Relaxed structures from a DFT study of Si on Sb's site at the Sb core of the 30° Shockley partial in GaSb (F-43m)

They can include metastable forms and reference structures, such as a clean host or a free molecule. Learned potentials proposed many of the starting structures, and made any amorphous part.

The defect in the dipole's cell (Ga288Sb287Si, charge -1), relaxed in r2SCAN:
576
Lattice="23.1983 -21.2788 1.0439 21.9976 21.2788 -0.9209 0 0 17.3492" pbc="T T T"
Sb 13.517 10.18 -0.387
Ga 31.091 11.106 -0.313
Sb 18.601 6.629 -0.196
Sb 26.134 6.629 -0.164
Ga 21.111 7.507 -0.162
Ga 28.629 7.519 -0.222
Sb 21.086 10.164 -0.175
Sb 28.608 10.172 -0.226
Ga 23.593 11.045 -0.17
Ga 16.043 11.054 -0.248
Sb 16.071 13.719 -0.219
Ga 26.098 14.586 -0.164
Sb 23.707 3.085 -0.077
Ga 18.658 3.973 -0.125
Ga 26.2 3.976 -0.105
Sb 23.596 13.701 -0.132
Ga 18.596 14.596 -0.143
Sb 26.131 17.24 -0.084
Sb 18.662 17.254 -0.055
Ga 21.187 18.152 -0.027
Ga 16.43 0.423 0.059
Ga 23.822 0.431 0.053
Sb 14.002 -0.544 0.15
Ga 13.822 -3.233 0.317
Ga 29.062 -3.095 0.265
Sb 31.692 -7.502 0.434
Sb 34.227 -3.875 0.434
Ga 11.618 -6.582 0.501
Ga 34.21 -6.561 0.536
Si 11.619 -4.2 0.498
Sb 9.129 -7.543 0.64
Ga 6.628 -3.153 0.772
Ga 36.775 -3.034 0.93
Sb 6.658 -0.468 0.933
Ga 4.228 0.473 1.046
Sb 44.6 -0.459 1.181
Ga 42.125 0.446 1.246
Sb 4.572 3.116 1.306
Sb 36.935 -0.388 1.406
Ga 7.131 3.978 1.376
Sb 7.183 6.643 1.48
Ga 37.317 4.062 1.622
Sb 37.353 6.701 1.656
Ga 9.719 7.498 1.692
Sb 12.358 3.033 1.83
Sb 34.831 3.224 1.825
Ga 32.362 7.576 1.797
Sb 32.343 10.213 1.823
Ga 12.256 11.098 1.754
Ga 14.86 3.969 1.948
Sb 14.81 6.631 1.863
Sb 29.889 6.64 1.936
Sb 17.312 10.175 1.935
Ga 27.346 11.042 1.949
Sb 10.377 -0.725 1.997
Ga 29.946 3.985 2.005
Sb 22.373 6.623 2.015
Ga 17.327 7.515 1.956
Ga 24.875 7.506 2.006
Sb 24.847 10.159 1.994
Ga 19.828 11.052 1.99
Sb 19.843 13.711 2.029
Sb 27.342 13.691 1.983
Ga 22.355 14.595 2.047
Sb 32.519 -0.433 2.132
Sb 19.937 3.087 2.067
Sb 27.462 3.09 2.066
Ga 22.438 3.969 2.078
Sb 22.408 17.252 2.136
Ga 24.918 18.146 2.11
Sb 25.128 -0.454 2.211
Ga 12.726 0.42 2.246
Ga 20.084 0.437 2.243
Ga 27.619 0.436 2.168
Ga 22.769 -17.267 2.348
Sb 17.599 -0.457 2.287
Sb 20.264 -18.166 2.382
Sb 22.834 -14.612 2.429
Ga 25.345 -13.727 2.441
Ga 22.824 -6.641 2.44
Sb 15.232 -4.003 2.45
Sb 22.764 -3.987 2.371
Ga 10.443 -3.368 2.442
Ga 17.716 -3.113 2.389
Ga 25.266 -3.106 2.375
Ga 17.848 -13.703 2.494
Sb 17.85 -11.055 2.519
Sb 25.368 -11.068 2.473
Ga 20.348 -10.175 2.473
Ga 27.884 -10.188 2.52
Sb 20.324 -7.522 2.455
Sb 27.876 -7.528 2.494
Ga 15.296 -6.651 2.541
Sb 30.351 -3.977 2.478
Ga 32.861 -3.05 2.53
Ga 12.843 -10.184 2.65
Ga 30.391 -6.638 2.576
Sb 32.942 -11.099 2.686
Sb 12.811 -7.545 2.653
Sb 35.477 -7.5 2.74
Ga 34.81 0.711 2.66
Ga 7.835 -6.703 2.809
Sb 7.905 -4.066 2.87
Ga 38.011 -6.652 2.983
Ga 8.139 0.427 2.983
Sb 38.066 -3.99 3.071
Ga 40.617 -3.126 3.168
Sb 3.055 -0.463 3.217
Ga 0.584 0.452 3.285
Sb 40.89 -0.47 3.4
Ga 38.424 0.398 3.503
Sb 8.439 3.051 3.528
Sb 38.539 3.089 3.732
Ga 36.109 7.576 3.842
Ga 11.001 3.878 3.92
Sb 10.996 6.571 3.893
Ga 33.626 4.178 3.985
Sb 33.589 6.785 3.978
Ga 13.515 7.499 4.005
Sb 13.517 10.18 3.951
Ga 31.097 11.065 4.018
Sb 18.597 6.628 4.142
Ga 28.636 7.522 4.111
Sb 28.602 10.171 4.108
Ga 16.04 11.062 4.091
Sb 16.061 13.729 4.124
Sb 16.147 3.084 4.16
Sb 31.208 3.096 4.157
Ga 18.66 3.97 4.215
Ga 26.201 3.971 4.23
Sb 26.142 6.626 4.17
Ga 21.109 7.508 4.176
Sb 21.089 10.165 4.16
Ga 23.598 11.05 4.166
Sb 23.61 13.708 4.202
Ga 18.586 14.597 4.201
Ga 26.117 14.594 4.168
Sb 26.18 17.253 4.241
Ga 31.275 0.414 4.311
Sb 23.71 3.086 4.256
Sb 18.642 17.256 4.297
Ga 21.164 18.15 4.318
Sb 21.387 -0.452 4.396
Sb 28.805 -0.453 4.392
Ga 16.281 0.436 4.426
Ga 23.873 0.434 4.373
Sb 24.002 -18.163 4.51
Ga 26.526 -17.265 4.525
Ga 21.494 -3.106 4.527
Sb 13.785 -0.49 4.534
Ga 19.022 -17.27 4.57
Sb 19.083 -14.612 4.643
Sb 26.597 -14.607 4.614
Ga 21.583 -13.724 4.607
Sb 21.598 -11.067 4.639
Ga 24.104 -10.183 4.638
Sb 24.086 -7.527 4.619
Ga 26.596 -6.65 4.647
Ga 19.068 -6.644 4.626
Sb 19.001 -3.992 4.554
Sb 26.54 -3.995 4.567
Ga 13.999 -3.147 4.636
Ga 29.046 -3.099 4.609
Ga 29.122 -13.729 4.681
Sb 29.157 -11.063 4.703
Ga 16.602 -10.176 4.7
Sb 16.577 -7.53 4.687
Sb 14.112 -11.069 4.784
Ga 31.683 -10.179 4.826
Sb 31.697 -7.5 4.77
Ga 11.561 -6.641 4.834
Sb 11.505 -3.977 4.81
Sb 34.246 -3.877 4.768
Ga 34.219 -6.563 4.869
Sb 9.08 -7.568 4.967
Ga 6.702 -3.153 5.077
Ga 36.817 -3.077 5.246
Sb 6.926 -0.483 5.202
Ga 34.899 0.705 5.174
Ga 4.428 0.445 5.333
Sb 44.513 -0.459 5.553
Ga 42.036 0.449 5.634
Sb 4.6 3.105 5.631
Sb 37.183 -0.458 5.689
Ga 7.145 3.972 5.689
Sb 7.194 6.64 5.803
Ga 37.344 4.068 5.916
Sb 37.361 6.705 5.988
Ga 9.725 7.497 6.022
Sb 34.874 3.203 6.074
Ga 12.256 11.1 6.091
Sb 12.321 3.02 6.187
Sb 14.798 6.617 6.206
Ga 32.354 7.581 6.182
Sb 32.34 10.215 6.184
Ga 14.845 3.948 6.293
Ga 29.937 3.988 6.304
Sb 29.881 6.642 6.275
Ga 17.319 7.506 6.294
Ga 24.878 7.504 6.338
Sb 17.309 10.168 6.269
Sb 24.844 10.156 6.33
Ga 19.828 11.046 6.326
Ga 27.344 11.035 6.289
Sb 27.333 13.684 6.327
Sb 32.746 -0.375 6.412
Sb 19.945 3.09 6.402
Sb 27.454 3.089 6.406
Ga 22.445 3.97 6.414
Sb 22.377 6.624 6.35
Sb 19.848 13.705 6.361
Ga 22.361 14.594 6.378
Ga 24.934 18.153 6.428
Ga 20.117 0.439 6.539
Sb 22.422 17.252 6.458
Sb 17.639 -0.458 6.558
Sb 25.092 -0.458 6.578
Ga 27.57 0.435 6.551
Sb 20.248 -18.164 6.725
Ga 22.758 -17.266 6.691
Sb 22.758 -3.989 6.712
Ga 17.748 -3.112 6.719
Ga 25.26 -3.109 6.715
Sb 22.828 -14.609 6.77
Ga 17.855 -13.702 6.826
Ga 25.339 -13.718 6.781
Sb 25.369 -11.06 6.811
Ga 20.35 -10.174 6.813
Sb 20.323 -7.522 6.799
Sb 27.886 -7.517 6.83
Ga 22.823 -6.643 6.782
Sb 15.269 -4.013 6.799
Sb 30.374 -3.955 6.809
Ga 12.572 0.411 6.755
Sb 17.852 -11.054 6.86
Ga 27.887 -10.179 6.86
Ga 15.318 -6.665 6.861
Ga 30.405 -6.621 6.909
Ga 32.889 -3.012 6.852
Sb 32.944 -11.1 7.022
Ga 12.851 -10.216 6.96
Sb 12.835 -7.579 6.953
Sb 35.472 -7.498 7.082
Ga 10.32 -3.269 7.113
Ga 7.83 -6.727 7.163
Ga 38.003 -6.647 7.334
Sb 7.826 -4.087 7.253
Sb 38.047 -3.983 7.44
Ga 40.592 -3.113 7.52
Sb 3.113 -0.454 7.477
Ga 7.945 0.47 7.493
Ga 0.637 0.453 7.562
Sb 10.295 -0.677 7.747
Sb 40.768 -0.449 7.797
Ga 38.281 0.489 7.942
Sb 8.397 3.084 7.886
Sb 38.509 3.149 8.085
Sb 10.986 6.579 8.235
Ga 36.109 7.571 8.181
Ga 10.98 3.89 8.273
Ga 33.64 4.013 8.297
Sb 33.625 6.669 8.304
Ga 13.509 7.501 8.344
Sb 13.517 10.181 8.288
Sb 28.595 10.157 8.448
Ga 16.044 11.054 8.427
Ga 31.079 11.07 8.362
Sb 16.168 3.084 8.497
Sb 31.174 3.123 8.484
Ga 18.669 3.981 8.549
Sb 18.605 6.636 8.478
Sb 26.13 6.624 8.511
Ga 21.116 7.511 8.513
Ga 28.625 7.507 8.453
Sb 21.088 10.167 8.499
Ga 23.596 11.047 8.504
Sb 16.072 13.72 8.456
Sb 23.598 13.703 8.542
Ga 18.597 14.597 8.531
Ga 26.101 14.586 8.51
Ga 31.402 0.48 8.555
Sb 23.706 3.083 8.597
Ga 26.199 3.972 8.569
Sb 26.128 17.242 8.589
Sb 18.665 17.255 8.62
Ga 21.191 18.152 8.647
Sb 21.335 -0.452 8.749
Sb 28.91 -0.445 8.69
Ga 16.458 0.444 8.734
Ga 23.823 0.43 8.727
Sb 24.014 -18.163 8.838
Ga 26.536 -17.267 8.85
Sb 14.016 -0.487 8.825
Ga 19.019 -17.266 8.916
Sb 26.602 -14.609 8.942
Ga 21.58 -13.723 8.948
Sb 18.997 -3.989 8.903
Sb 26.549 -3.986 8.903
Ga 21.49 -3.105 8.869
Ga 29.06 -3.095 8.939
Sb 19.078 -14.608 8.985
Ga 29.129 -13.739 9.01
Sb 21.601 -11.065 8.977
Sb 29.158 -11.07 9.038
Ga 16.593 -10.183 9.039
Ga 24.107 -10.181 8.977
Sb 16.564 -7.533 9.032
Sb 24.094 -7.524 8.956
Ga 19.058 -6.644 8.967
Ga 26.604 -6.643 8.982
Ga 14.037 -3.151 8.981
Sb 14.094 -11.061 9.132
Sb 31.691 -7.501 9.109
Sb 34.227 -3.875 9.109
Ga 31.682 -10.181 9.162
Ga 11.615 -6.825 9.175
Ga 34.21 -6.561 9.21
Sb 11.625 -4.212 9.179
Sb 9.082 -7.579 9.314
Ga 6.62 -3.137 9.443
Ga 36.775 -3.033 9.604
Sb 6.657 -0.457 9.606
Ga 4.221 0.475 9.719
Sb 44.601 -0.459 9.855
Ga 42.125 0.446 9.921
Sb 4.57 3.118 9.98
Sb 36.935 -0.387 10.081
Ga 7.127 3.984 10.05
Sb 7.182 6.647 10.154
Ga 37.316 4.063 10.298
Sb 37.352 6.702 10.336
Ga 9.719 7.498 10.368
Ga 12.257 11.098 10.429
Sb 12.36 3.038 10.507
Sb 34.831 3.225 10.501
Sb 14.811 6.633 10.538
Ga 32.362 7.571 10.473
Sb 32.343 10.208 10.503
Ga 14.864 3.972 10.625
Sb 29.888 6.638 10.612
Ga 17.329 7.516 10.632
Sb 17.312 10.176 10.61
Ga 27.345 11.039 10.627
Sb 10.37 -0.684 10.677
Sb 19.939 3.089 10.743
Sb 27.462 3.089 10.741
Ga 29.946 3.983 10.68
Sb 22.374 6.624 10.691
Ga 24.876 7.505 10.681
Sb 24.845 10.158 10.67
Ga 19.829 11.053 10.665
Sb 19.844 13.712 10.703
Sb 27.338 13.689 10.661
Ga 22.356 14.595 10.722
Sb 32.519 -0.433 10.807
Ga 27.619 0.435 10.843
Ga 22.44 3.97 10.753
Sb 22.411 17.252 10.811
Ga 24.922 18.147 10.791
Sb 25.128 -0.455 10.887
Ga 12.737 0.428 10.944
Ga 20.09 0.439 10.919
Ga 22.769 -17.268 11.023
Sb 22.762 -3.987 11.049
Sb 17.604 -0.453 10.967
Sb 20.264 -18.167 11.057
Sb 22.834 -14.612 11.104
Ga 25.345 -13.727 11.116
Sb 25.368 -11.068 11.148
Ga 20.349 -10.175 11.149
Sb 20.326 -7.522 11.133
Ga 22.826 -6.641 11.116
Ga 17.746 -3.108 11.074
Ga 25.265 -3.107 11.051
Ga 17.848 -13.704 11.17
Sb 17.85 -11.056 11.197
Ga 27.884 -10.188 11.195
Sb 27.876 -7.528 11.169
Ga 15.312 -6.661 11.212
Sb 15.266 -4.008 11.165
Sb 30.35 -3.977 11.152
Ga 32.86 -3.05 11.205
Ga 12.851 -10.213 11.337
Ga 30.391 -6.638 11.251
Ga 10.351 -3.273 11.308
Ga 34.81 0.711 11.335
Sb 32.942 -11.099 11.361
Sb 12.832 -7.575 11.371
Sb 35.478 -7.5 11.415
Ga 7.836 -6.715 11.507
Sb 7.85 -4.073 11.56
Ga 38.011 -6.652 11.657
Sb 38.067 -3.99 11.745
Ga 8.118 0.444 11.668
Ga 40.618 -3.126 11.842
Sb 3.056 -0.462 11.894
Ga 0.584 0.452 11.96
Sb 40.891 -0.47 12.075
Ga 38.424 0.397 12.178
Sb 8.435 3.062 12.205
Sb 38.539 3.089 12.408
Ga 36.109 7.576 12.525
Ga 11.002 3.877 12.602
Sb 10.996 6.571 12.569
Sb 13.517 10.179 12.626
Ga 33.626 4.178 12.661
Sb 33.589 6.785 12.656
Ga 13.515 7.499 12.681
Ga 31.097 11.066 12.698
Sb 16.147 3.083 12.838
Sb 31.209 3.096 12.833
Sb 18.597 6.628 12.818
Sb 26.142 6.626 12.846
Ga 28.636 7.522 12.787
Sb 21.089 10.165 12.836
Sb 28.602 10.171 12.785
Ga 23.597 11.049 12.843
Ga 16.04 11.061 12.766
Sb 16.061 13.728 12.798
Ga 26.116 14.594 12.85
Sb 23.71 3.086 12.933
Ga 18.66 3.97 12.891
Ga 26.202 3.971 12.905
Ga 21.109 7.508 12.852
Sb 23.609 13.707 12.878
Ga 18.587 14.597 12.876
Sb 26.176 17.253 12.927
Ga 23.873 0.434 13.049
Ga 31.275 0.414 12.986
Sb 18.643 17.255 12.972
Ga 21.165 18.15 12.993
Sb 21.388 -0.452 13.074
Sb 28.805 -0.453 13.067
Ga 16.28 0.435 13.106
Sb 24.002 -18.163 13.185
Ga 19.023 -17.27 13.245
Ga 26.525 -17.265 13.202
Sb 19 -3.991 13.248
Sb 26.54 -3.995 13.243
Ga 21.494 -3.105 13.209
Sb 13.783 -0.49 13.228
Sb 19.083 -14.612 13.319
Sb 26.597 -14.607 13.289
Ga 21.583 -13.724 13.282
Sb 21.598 -11.067 13.314
Ga 24.104 -10.184 13.313
Sb 24.086 -7.527 13.295
Ga 26.596 -6.651 13.322
Ga 19.069 -6.643 13.303
Ga 13.999 -3.146 13.336
Ga 29.046 -3.098 13.284
Ga 29.122 -13.729 13.357
Sb 29.157 -11.063 13.379
Ga 16.601 -10.174 13.377
Sb 16.577 -7.528 13.37
Sb 31.697 -7.5 13.445
Sb 34.246 -3.877 13.443
Sb 14.113 -11.069 13.48
Ga 31.683 -10.179 13.501
Ga 11.561 -6.639 13.533
Ga 34.219 -6.563 13.544
Sb 11.509 -3.975 13.577
Sb 9.081 -7.567 13.662
Ga 6.697 -3.151 13.79
Ga 34.899 0.705 13.849
Ga 36.818 -3.077 13.92
Sb 6.924 -0.482 13.888
Ga 4.426 0.446 14.012
Sb 44.514 -0.459 14.228
Ga 42.036 0.449 14.309
Sb 4.599 3.106 14.307
Sb 37.183 -0.459 14.364
Ga 7.144 3.972 14.373
Sb 7.194 6.639 14.48
Ga 37.344 4.067 14.592
Sb 34.874 3.203 14.749
Sb 37.363 6.704 14.667
Ga 9.725 7.497 14.698
Ga 12.256 11.1 14.766
Sb 12.318 3.011 14.865
Sb 14.797 6.613 14.881
Ga 32.355 7.588 14.859
Sb 17.308 10.166 14.944
Sb 32.343 10.222 14.864
Ga 14.839 3.944 14.97
Ga 29.937 3.991 14.979
Sb 22.376 6.623 15.026
Sb 29.882 6.646 14.951
Ga 17.317 7.504 14.97
Ga 24.877 7.504 15.014
Sb 24.845 10.156 15.006
Ga 19.827 11.045 15.001
Ga 27.344 11.036 14.967
Sb 19.847 13.704 15.036
Sb 27.334 13.683 15.006
Sb 32.747 -0.375 15.087
Sb 19.943 3.088 15.078
Sb 27.455 3.091 15.082
Ga 22.442 3.969 15.09
Ga 22.359 14.593 15.054
Sb 22.419 17.251 15.136
Ga 24.93 18.151 15.111
Sb 17.634 -0.461 15.237
Ga 20.112 0.437 15.215
Ga 27.571 0.437 15.226
Sb 25.093 -0.457 15.253
Sb 20.249 -18.165 15.4
Ga 22.758 -17.266 15.366
Sb 22.828 -14.61 15.444
Sb 22.76 -3.989 15.39
Ga 17.718 -3.116 15.407
Ga 25.261 -3.109 15.391
Ga 17.855 -13.7 15.502
Ga 25.339 -13.719 15.456
Sb 17.851 -11.052 15.537
Sb 25.369 -11.06 15.486
Ga 20.349 -10.173 15.489
Ga 27.887 -10.179 15.535
Sb 20.321 -7.521 15.477
Sb 27.886 -7.517 15.505
Ga 15.303 -6.651 15.533
Ga 22.821 -6.643 15.458
Sb 15.234 -4.002 15.52
Sb 30.375 -3.955 15.483
Ga 32.89 -3.011 15.526
Ga 12.558 0.402 15.457
Ga 12.844 -10.184 15.647
Ga 30.405 -6.621 15.584
Sb 32.944 -11.1 15.696
Sb 12.819 -7.546 15.671
Sb 35.472 -7.498 15.757
Ga 7.827 -6.716 15.862
Sb 7.861 -4.081 15.94
Ga 38.003 -6.647 16.009
Ga 10.403 -3.358 15.972
Sb 38.046 -3.983 16.114
Ga 40.591 -3.114 16.194
Sb 3.112 -0.455 16.155
Ga 0.638 0.453 16.237
Ga 7.962 0.455 16.178
Sb 10.296 -0.717 16.431
Sb 40.768 -0.45 16.471
Ga 38.282 0.487 16.617
Sb 8.399 3.075 16.563
Sb 38.511 3.146 16.76
Ga 10.979 3.889 16.948
Sb 10.985 6.578 16.91
Ga 36.108 7.578 16.855
Ga 33.641 4.015 16.971
Sb 33.626 6.672 16.979
Ga 13.509 7.5 17.018
Ga 31.403 0.481 17.23
Sb 16.157 3.068 17.172
Sb 31.175 3.124 17.158
Sb 21.334 -0.452 17.423
Sb 28.91 -0.445 17.364
Sb 24.014 -18.163 17.513
Ga 26.536 -17.268 17.527
Ga 21.484 -3.105 17.544
Ga 19.019 -17.265 17.591
Sb 26.603 -14.61 17.617
Ga 21.581 -13.722 17.622
Sb 24.094 -7.524 17.631
Ga 19.048 -6.643 17.642
Sb 18.991 -3.988 17.578
Sb 26.551 -3.985 17.577
Sb 19.078 -14.608 17.659
Ga 29.13 -13.739 17.687
Sb 21.601 -11.065 17.652
Sb 29.159 -11.07 17.713
Ga 16.589 -10.173 17.714
Ga 24.107 -10.181 17.652
Sb 16.553 -7.524 17.706
Ga 26.604 -6.643 17.657
Sb 14.092 -11.054 17.806
Ga 31.681 -10.181 17.837
